Simulation summary

When CoAuCu$_{4}$Sn$_{6}$ in P$\bar{3}$m1 is calculated with GGA-PBEsol, the C$_{33}$ is 157.8 GPa, the C$_{44}$ is 62.03 GPa, the ν$_{VRH}$ is 0.317, the polycrystalline P-wave velocity is 4.132 km/s, the polycrystalline transverse sound velocity is 2.139 km/s and the Θ$_{D}$ (elastic) is 269.3 K.
We ran HISS on Lu on a lattice site in alpha-Sn (3.12% Lu-doped) and found that its electronic density of states near the Fermi level (within about 0.4 eV) is 0.171 states/eV per atom.
When Co$_{3}$Zn$_{2}$Ge$_{2}$ in R$\bar{3}$m is calculated with MACE-MPA-0 (machine-learned potential), the G$_{Hill}$ is 64.59 GPa, the Young's modulus (Voigt–Reuss–Hill average) is 170.9 GPa, the C$_{11}$ is 265.6 GPa, the C$_{12}$ is 141.0 GPa, the C$_{13}$ is 102.5 GPa and the C$_{33}$ is 233.7 GPa.
We ran GGA-PBEsol on Pd$_{4}$CoNi$_{3}$Ge$_{4}$ in I$\bar{4}$2m and found that its volume per atom is 13 Å3/atom.
We ran DD-RSH-CAM on Re replacing vanadium in CaV$_{2}$O$_{6}$ in C2/m (25% Re-doped) (remark: doubtful) and found that its calculated largest gap near E$_{F}$ is 2.980 eV.
When a neutral Se vacancy defect (2-fold site) in Al$_{5}$As$_{3}$Se$_{3}$ in Pm (33-atom cell, chemical potentials of the pure elements) is calculated with r²SCAN, the defect formation energy is 2.7 eV.
We ran r²SCAN on N replacing O in Ra$_{2}$LuMoO$_{6}$ in I4/mmm (site fraction 1/18) and found that its a-axis lattice constant is 5.941 Å, its cell parameter along the c axis is 8.454 Å, its ⟨d⟩ from the doped site to its 2 NNs is 2.061 Å and its change in cell volume per atom is 0.491 %.
We ran HSE03 on MoPt$_{9}$In$_{2}$ in P4/mmm and found that its electronic density of states near the Fermi level (within about 0.4 eV) is 0.490 states/eV per atom.
When Ba3SrAu4Sn4 in C2/m is calculated with r²SCAN, the calculated band gap is 0.0 eV.
We ran rVV10 on a neutral S vacancy (site 2 of 5) in Mo3VS5Se3 in P3m1 (36-atom cell, from the pure elements) and found that its defect formation energy is 3.2 eV.
When a neutral Se vacancy defect (site 1 of 8) in Zr$_{2}$SnPtSe$_{8}$ in P3m1 (calculated in a cell of 36 atoms) is calculated with r2SCAN+D3(BJ), the mean outward NN displacement Δr around the defect is 0.316 Å and the maximum host-atom displacement is 0.344 Å.
We ran MS1 on a (001) slab of Ni$_{2}$B in Pnma (thickness t = 12.5 Å) and found that its work function Φ is 4.8 eV.
When As substituting for P (next to 2 P and 2 W) in WP4 in C2/c (1 in 24) is calculated with r²SCAN, the electronic density of states near the Fermi level (within about 0.4 eV) is 0.124 states/eV per atom.
We ran PBEsol+DMFT on Hg replacing Al (8-fold site) in MnIr$_{2}$Al$_{3}$ in P4/mmm (site fraction 1/12) and found that its maximum dynamically screened moment of a d shell in the paramagnetic state is 2.510 μB and its maximum instantaneous local moment of a d shell is 2.934 μB.
When the (11-20) surface of InGa2B2P5 in R3m (3.6 Å film) is calculated with HSE, the ionisation energy is 6.0 eV.
When Sc replacing Zr in ZrNbV$_{4}$ in F$\bar{4}$3m (site fraction 1/4) is calculated with GGA-PBEsol, the substitution energy is 0.7 eV.